First-principles data

Crystal & Space group & Method & Mean distance from Nb to its 7 nearest neighbours [Å] \\
\hline
monoclinic PdNb2S4Se2 & C2/m, #12 & r²SCAN+D3(BJ) & 2.541 \\